Compound	Space group	Functional	Result
Ba12InSi5	Immm	r2SCAN	first-neighbor distance r(Si–Si) 2.46 angstrom; nearest-neighbour Ba–Si distance 3.26 angstrom; nearest-neighbour Ba–In distance 3.91 angstrom
ScHfAl<sub>6</sub>	No. 123	r2SCAN	first-neighbor distance r(Al–Al) 2.88 angstrom; nearest-neighbour Hf–Al distance 2.88 angstrom; nearest-neighbour Sc–Al distance 2.88 angstrom
LaAgTe2	P21/c	r2SCAN+rVV10	nearest-neighbour Ag–Te distance 2.77 angstrom; nearest-neighbour La–Te distance 3.25 angstrom
ZnSiF6·6H2O	R-3	r2SCAN+rVV10	nearest-neighbour H–O distance 0.97 angstrom; nearest-neighbour Si–F distance 1.69 angstrom; nearest-neighbour Zn–O distance 2.08 angstrom
CsBa<sub>2</sub>LaBr<sub>8</sub>	No. 47	r2SCAN+rVV10	nearest-neighbour La–Br distance 3.02 angstrom; nearest-neighbour Ba–Br distance 3.19 angstrom; nearest-neighbour Cs–Br distance 3.43 angstrom
HfMo<sub>2</sub>Al<sub>2</sub>	No. 127	r2SCAN	first-neighbor distance r(Al–Al) 2.45 angstrom; nearest-neighbour Mo–Al distance 2.61 angstrom; nearest-neighbour Hf–Al distance 2.74 angstrom
Fr<sub>2</sub>NaCuF<sub>6</sub>	No. 225	r2SCAN	nearest-neighbour Cu–F distance 1.92 angstrom; nearest-neighbour Na–F distance 2.48 angstrom; nearest-neighbour Fr–F distance 3.13 angstrom
ScWF<sub>6</sub>	No. 148	r2SCAN+U	nearest-neighbour Sc–F distance 2.02 angstrom; nearest-neighbour W–F distance 2.07 angstrom
Co<sub>2</sub>Si<sub>3</sub>	No. 116	r2SCAN	nearest-neighbour Co–Si distance 2.22 angstrom
CuCdCr<sub>4</sub>S<sub>8</sub>	No. 216	r2SCAN	nearest-neighbour Cu–S distance 2.32 angstrom; nearest-neighbour Cr–S distance 2.40 angstrom; nearest-neighbour Cd–S distance 2.45 angstrom
Cu<sub>2</sub>AuGa	No. 59	r2SCAN	first-neighbor distance r(Cu–Cu) 2.58 angstrom; nearest-neighbour Cu–Ga distance 2.58 angstrom; nearest-neighbour Au–Ga distance 2.69 angstrom
LaPt<sub>2</sub>Ge<sub>2</sub>	No. 11	r2SCAN	nearest-neighbour Pt–Ge distance 2.50 angstrom; nearest-neighbour La–Pt distance 3.25 angstrom
Tl2AgTaS4	P21/c	r2SCAN+rVV10	nearest-neighbour Ta–S distance 2.27 angstrom; nearest-neighbour Ag–S distance 2.55 angstrom; nearest-neighbour Tl–S distance 3.06 angstrom
Y5Au2Sb	I4/mcm	r2SCAN	nearest-neighbour Y–Au distance 3.00 angstrom; nearest-neighbour Y–Sb distance 3.26 angstrom
AgCuIn<sub>10</sub>S<sub>16</sub>	No. 115	r2SCAN	nearest-neighbour Cu–S distance 2.34 angstrom; nearest-neighbour In–S distance 2.50 angstrom; nearest-neighbour Ag–S distance 2.51 angstrom
MgPt<sub>6</sub>B<sub>3</sub>	No. 8	r2SCAN	nearest-neighbour Pt–B distance 2.09 angstrom; nearest-neighbour Mg–B distance 2.57 angstrom
Li<sub>2</sub>PaS<sub>3</sub>	No. 12	r2SCAN	nearest-neighbour Li–S distance 2.69 angstrom; nearest-neighbour Pa–S distance 2.73 angstrom
C<sub>10</sub>H<sub>4</sub>Cl<sub>4</sub>O<sub>2</sub>	No. 88	r2SCAN+rVV10	nearest-neighbour H–O distance 0.99 angstrom; nearest-neighbour C–H distance 1.07 angstrom; first-neighbor distance r(C–C) 1.20 angstrom; nearest-neighbour C–O distance 1.42 angstrom; nearest-neighbour C–Cl distance 1.71 angstrom
C<sub>5</sub>H<sub>9</sub>NS<sub>2</sub>	No. 2	r2SCAN+rVV10	nearest-neighbour H–N distance 1.03 angstrom; nearest-neighbour C–H distance 1.09 angstrom; nearest-neighbour C–N distance 1.33 angstrom; nearest-neighbour C–S distance 1.67 angstrom
Na<sub>2</sub>Pu<sub>2</sub>O<sub>7</sub>	No. 12	r2SCAN	nearest-neighbour Pu–O distance 1.82 angstrom; nearest-neighbour Na–O distance 2.29 angstrom
CsRb<sub>3</sub>In<sub>2</sub>Br<sub>6</sub>	No. 12	r2SCAN+rVV10	nearest-neighbour In–Br distance 3.27 angstrom; nearest-neighbour Rb–Br distance 3.33 angstrom; nearest-neighbour Cs–Br distance 3.50 angstrom
SrSb<sub>2</sub>	No. 35	r2SCAN+rVV10	first-neighbor distance r(Sb–Sb) 2.92 angstrom; nearest-neighbour Sr–Sb distance 3.38 angstrom
RbTl3In2Br6	C2/m	r2SCAN+rVV10	nearest-neighbour In–Br distance 3.28 angstrom; nearest-neighbour Tl–Br distance 3.28 angstrom; nearest-neighbour Rb–Br distance 3.35 angstrom
Cs<sub>2</sub>BeTiTe<sub>4</sub>	No. 70	r2SCAN+rVV10	nearest-neighbour Be–Te distance 2.50 angstrom; nearest-neighbour Ti–Te distance 2.59 angstrom; nearest-neighbour Cs–Te distance 3.82 angstrom